According to GGA-PBEsol, CrWTiHf₂N₅ [Imm2] has a ΔHf of -1.31 eV atom⁻¹. According to r²SCAN, Mg₄Pt₃In [P4/mmm] has a ΔHf of -0.73 eV atom⁻¹.